methylated a-SiO₂ (SiOCH model) with 2.8 Si-CH₃ and 1.4 OH per nm², reaction Ru(dmbd)(CO)3 → Ru(dmbd)(CO)2* + CO (Ru(dmbd)(CO)3 = tricarbonyl(2,3-dimethylbutadiene)ruthenium) at a full inhibitor layer of acetic acid (bound by AcOH + OH* → C2H3O2* + H2O; 0.7 per nm²), 1.45 nm² surface unit cell, gas-phase pressure of 10 Pa / transition-state theory on HSE06-D3(BJ)//r²SCAN+rVV10 (remark: not checked against measurements; an unconfirmed saddle; one patch of a glass that a learned potential made; the slab may have a lower form; with estimated vibrations) / log10 of the net rate per site in s⁻¹, ignoring competing reactions (150 °C) -14.7 / log10 of the net rate per site in s⁻¹, ignoring competing reactions (250 °C) -12.2 / log10 of the net rate per site in s⁻¹, ignoring competing reactions (350 °C) -10.5
a-Si₃N₄ with 4.3 NH₂/nm² and 4.3 NH/nm², reaction N-H* + Mo(MeCp)(CO)2(NO) → N-Mo(CO)2(NO)* + MeCpH (Mo(MeCp)(CO)2(NO) = dicarbonyl(methylcyclopentadienyl)(nitrosyl)molybdenum) at a full inhibitor layer of acetic acid (bound by AcOH + NH2* → C2H3O2* + NH3; 4.3 per nm²), less one molecule per cell,, 1.16 nm² surface unit cell, gas-phase pressure of 10 Pa / transition-state theory on r²SCAN+rVV10 (remark: not checked against measurements; its edge-sharing tetrahedra may be unusually reactive; one patch of a glass that a learned potential made; the slab has a lower form; with estimated vibrations) / log10 of the net rate per site in s⁻¹, ignoring competing reactions (150 °C) -18.8 / log10 of the net rate per site in s⁻¹, ignoring competing reactions (250 °C) -15.7 / log10 of the net rate per site in s⁻¹, ignoring competing reactions (350 °C) -13.5
Cu (111), bare, reaction RuO4 → RuO3* + O* at a full inhibitor layer of butylphosphonic acid (bound by BuPO3H2 → PC4H10O3* + ½ H2; 5.4 per nm²), less one molecule per cell,, 1.48 nm² surface unit cell, gas-phase pressure of 10 Pa / transition-state theory on optB88-vdW//r²SCAN+rVV10 (remark: not checked against measurements; from a constrained structure, not a true saddle; the adsorbed precursor is ionized, so this holds only at about one per cell; the inhibitors move aside, over an unknown barrier; the product can fall back, so it assumes a further step that takes 1 s; the reference layer relaxed to a lower form; the top may be a constrained point on the way into the layer; with estimated vibrations) / log10 of the net rate per site in s⁻¹, ignoring competing reactions (150 °C) -4.6 / log10 of the net rate per site in s⁻¹, ignoring competing reactions (250 °C) -6.1 / log10 of the net rate per site in s⁻¹, ignoring competing reactions (350 °C) -7.1
Ru (0001), bare, reaction Ru(EtCp)(NC4H4) → C11H12NRu* + H* (by C-H scission; Ru(EtCp)(NC4H4) = (ethylcyclopentadienyl)(pyrrolyl)ruthenium), 1.01 nm² surface unit cell, gas-phase pressure of 10 Pa / transition-state theory on rev-vdW-DF2//r²SCAN+rVV10 (remark: this method missed its lab check on sticking probabilities; assumes that the H is carried off; crowded by its periodic images; the adsorbed molecule has a nearly broken bond; with estimated vibrations) / log10 of the net rate per site in s⁻¹, ignoring competing reactions (150 °C) 4.1 / log10 of the net rate per site in s⁻¹, ignoring competing reactions (250 °C) 4.2 / log10 of the net rate per site in s⁻¹, ignoring competing reactions (350 °C) 4.1 / log10 of the net rate per site in s⁻¹, ignoring competing reactions (450 °C) 4.1
W (110), bare, reaction [C5H4N]* + Ru(tmm)(CO)3 → [C5H4N]Ru(tmm)(CO)2* + CO (Ru(tmm)(CO)3 = tricarbonyl(trimethylenemethane)ruthenium) at a full inhibitor layer of pyridine (bound by pyridine → C5H4N* + ½ H2; 4.7 per nm²), less one molecule per cell,, 1.48 nm² surface unit cell, gas-phase pressure of 10 Pa / transition-state theory on r²SCAN+rVV10 (remark: not checked against measurements; a structure isn't fully relaxed; an upper limit; from a constrained structure, not a true saddle; the final products' energy is unknown; the true top may be higher; with estimated vibrations) / log10 of the net rate per site in s⁻¹, ignoring competing reactions (150 °C) -6.4 / log10 of the net rate per site in s⁻¹, ignoring competing reactions (250 °C) -5.8 / log10 of the net rate per site in s⁻¹, ignoring competing reactions (350 °C) -5.3
a-Al₂O₃ surface covered with fluorine at 7.2 atoms/nm², reaction Ru(tmm)(CO)3 → Ru(tmm)(CO)2* + CO (Ru(tmm)(CO)3 = tricarbonyl(trimethylenemethane)ruthenium), 1.11 nm² surface unit cell, gas-phase pressure of 10 Pa / transition-state theory on HSE06-D3(BJ)//r²SCAN+rVV10 (remark: r2SCAN+rVV10 missed its lab check on sticking probabilities; one patch of a glass that a learned potential made; the slab has a lower form) / log10 of the net rate per site in s⁻¹, ignoring competing reactions (150 °C) -9.0 / log10 of the net rate per site in s⁻¹, ignoring competing reactions (250 °C) -7.5 / log10 of the net rate per site in s⁻¹, ignoring competing reactions (350 °C) -6.4 / log10 of the net rate per site in s⁻¹, ignoring competing reactions (450 °C) -5.6
clean p(2×2)-reconstructed Si(100) surface with asymmetric dimers, reaction Ge2H6 → GeH3* + GeH3*, 1.18 nm² surface unit cell, gas-phase pressure of 10 Pa / transition-state theory on rev-vdW-DF2//r²SCAN+rVV10 (remark: this method missed its lab check on sticking probabilities; a lower path may exist; other bonds change too; with estimated vibrations) / log10 of the net rate per site in s⁻¹, ignoring competing reactions (150 °C) 1.0 / log10 of the net rate per site in s⁻¹, ignoring competing reactions (250 °C) 1.1 / log10 of the net rate per site in s⁻¹, ignoring competing reactions (350 °C) 1.3 / log10 of the net rate per site in s⁻¹, ignoring competing reactions (450 °C) 1.4
amorphous HfO₂ with 6.7 OH/nm², reaction O-H* + HfCpCl3 → O-HfCl3* + CpH (HfCpCl3 = trichloro(cyclopentadienyl)hafnium) at a full inhibitor layer of (dimethylamino)trimethylsilane (bound by SiMe3(NMe2) + H* → SiC3H9* + C2H7N; 2.5 per nm²), 1.19 nm² surface unit cell, gas-phase pressure of 10 Pa / transition-state theory on HSE06-D3(BJ)//r²SCAN+rVV10 (remark: not checked against measurements; one patch of a glass that a learned potential made; with estimated vibrations) / log10 of the net rate per site in s⁻¹, ignoring competing reactions (150 °C) -12.1 / log10 of the net rate per site in s⁻¹, ignoring competing reactions (250 °C) -10.2 / log10 of the net rate per site in s⁻¹, ignoring competing reactions (350 °C) -8.8
amorphous InGaZnO₄ with 6.9 OH/nm², reaction O-[C3H9Si]* + Hf(NMe2)4 → O-Hf(NMe2)3* + [C3H9Si]NMe2 (Hf(NMe2)4 = tetrakis(dimethylamido)hafnium) at a full inhibitor layer of (dimethylamino)trimethylsilane (bound by SiMe3(NMe2) + H* → SiC3H9* + C2H7N; 3.4 per nm²), less one molecule per cell,, 1.16 nm² surface unit cell, gas-phase pressure of 10 Pa / transition-state theory on r²SCAN+rVV10 (remark: not checked against measurements; one patch of a glass that a learned potential made; the slab has a lower form; with estimated vibrations) / log10 of the net rate per site in s⁻¹, ignoring competing reactions (150 °C) -27.4 / log10 of the net rate per site in s⁻¹, ignoring competing reactions (250 °C) -23.4 / log10 of the net rate per site in s⁻¹, ignoring competing reactions (350 °C) -20.7
Mo (110), bare, reaction nPrCOOH → C4H7O2* + H* (by C-H scission; nPrCOOH = butanoic acid), 1.12 nm² surface unit cell, gas-phase pressure of 10 Pa / transition-state theory on rev-vdW-DF2//r²SCAN+rVV10 (remark: this method missed its lab check on sticking probabilities; assumes that the H is carried off; with estimated vibrations) / log10 of the net rate per site in s⁻¹, ignoring competing reactions (150 °C) 4.4 / log10 of the net rate per site in s⁻¹, ignoring competing reactions (250 °C) 4.4 / log10 of the net rate per site in s⁻¹, ignoring competing reactions (350 °C) 4.4 / log10 of the net rate per site in s⁻¹, ignoring competing reactions (450 °C) 4.3
Pt (111), bare, reaction AcOH → C2H3O2* + H* (by C-H scission; AcOH = acetic acid), 1.07 nm² surface unit cell, gas-phase pressure of 10 Pa / transition-state theory on rev-vdW-DF2//r²SCAN+rVV10 (remark: this method missed its lab check on sticking probabilities; assumes that the H is carried off; its electronic state is in doubt; with estimated vibrations) / log10 of the net rate per site in s⁻¹, ignoring competing reactions (150 °C) -3.8 / log10 of the net rate per site in s⁻¹, ignoring competing reactions (250 °C) -3.1 / log10 of the net rate per site in s⁻¹, ignoring competing reactions (350 °C) -2.5 / log10 of the net rate per site in s⁻¹, ignoring competing reactions (450 °C) -2.1